| compound | symmetry | system | method | remark | result |
|---|---|---|---|---|---|
| baddeleyite (ZrO2) | - | Mo-on-Zr substitution (MoZr), spin magnetic moments of 2 and 3 μB in charge states 0 and -1, respectively | HISS | this method missed its lab check | acceptor ionization energy (0/−) 4.32 eV; transition level ε(0/−) measured down from the CBM 1.82 eV |
| alpha-Al2O3 | R-3c | Fe-on-Al substitution (FeAl), ground-state configuration in each charge state | hybrid DFT (HSE06) | not checked against measurements | transition level ε(+/0) measured from the VBM 1.16 eV; pressure coefficient of ε(+1/0) − EV 23 meV/GPa; shift per unit pressure of the (+1/0) trap depth measured from the conduction band edge, EC − ET 28 meV/GPa |
| interstitial O in amorphous In-Ga-O with an In/Ga atomic ratio of 1/1 | - | at a site where it rests at charge 0 as a peroxide ion, with O bonded to Ga at 1.95 Å, and O bonded to Ga at 1.92 Å, Ga at 1.96 Å | hybrid DFT (HSE06) | a learned potential made the glass; not checked against measurements, and a related check on crystals missed; one site in one model | transition level ε(0/2−) measured from the VBM 1.82 eV |
| 2H-MoSe2 | P63/mmc | B-on-Mo substitution (BMo) | DD-RSH-CAM | a charge may not be stable; a lower state may be missing; this method missed its lab check | transition level ε(−/2−) measured from the VBM 1.08 eV; transition level ε(−/2−) measured down from the CBM 0.30 eV |
| vacancy of Sn beside a vacancy of S in free-standing monolayer 1T-SnS2 | - | - | r²SCAN+rVV10 | an unsure charge correction; such values missed their lab check | transition level ε(0/2−) measured from the VBM 2.07 eV; transition level ε(0/2−) measured down from the CBM -0.12 eV; ε(0/-2) vs. vacuum -5.04 eV |
| zinc-blende AlAs | F-43m | Ba on Al's site | DD-RSH-CAM | this method missed its lab check | acceptor ionization energy (0/−) 1.27 eV; transition level ε(0/−) measured down from the CBM 0.96 eV |
| cubic CdS | F-43m | Ru-on-Cd substitution (RuCd) | DD-RSH-CAM | less sure for a partly filled d or f shell; a charge may not be stable | transition level ε(2+/+) measured from the VBM 0.89 eV; transition level ε(2+/+) measured down from the CBM 1.79 eV; transition level ε(+/0) measured from the VBM 0.90 eV; donor ionization energy (+/0) 1.78 eV |
| InGaZnO4 | P2/m | missing O atom (VO), cations ordered, O site, first shell of 3 In + 1 Zn with mean distance 2.12 Å, m_tot = 1 μB at q = +1 and 0 μB at q = 0, metastable (not lowest-energy) state at q = 0 | HISS | one charge is never the lowest (negative U); this method missed its lab check | transition level ε(+/0) measured from the VBM 3.14 eV; donor ionization energy (+/0) 0.90 eV |